Simulation summary

| Crystal | System | Method | Result |
|---|---|---|---|
| second transition state in the aqueous cleavage of the Si-H bond of SiH(SiH3)2-H (a cluster model of silicon) by HF | 4 further explicit waters, etchant at 1 mol/L, associative path; at this point: Si-H breaks and 2 H transfers | B3LYP-D4/C-PCM | Si-H bond distance (bond to the leaving group) 1.766 Å; unsigned wavenumber of the imaginary mode 865 cm^-1 |
| second intermediate in the aqueous cleavage of the Si-H bond of Si(SiH3)2(OH)-H (a cluster model of silicon) by OH⁻ | 3 further explicit waters, etchant at 1 mol/L, associative path; at this point: with the bond broken and a new group on the center | B3LYP-D4/C-PCM | Si-H bond distance (bond to the leaving group) 3.504 Å |
| intermediate in the aqueous cleavage of the Si-H bond of Si(SiH3)2F-H (a cluster model of silicon) by OH⁻ with N(CH3)4⁺ | 3 further explicit waters, etchant at 1 mol/L, its parts already together, associative path; at this point: adduct | B3LYP-D4/C-PCM | Si-H bond distance (bond to the leaving group) 1.480 Å; Si–O bond distance (new bond) 1.717 Å; ∠(new ligand–central atom–leaving group) 98 ° |
| first transition state in the aqueous oxidation of the Si-H bond of Si(SiH3)2(OH)-H (a cluster model of silicon) by H2O2 | 3 further explicit waters, etchant at 1 mol/L, multistep oxidation; at this point: Si-O forms and H transfer | B3LYP-D4/C-PCM | Si-H bond distance (bond to the leaving group) 1.543 Å; unsigned wavenumber of the imaginary mode 280 cm^-1; Si···O distance for the bond being formed 2.001 Å; forming bond–leaving group bond angle 174 ° |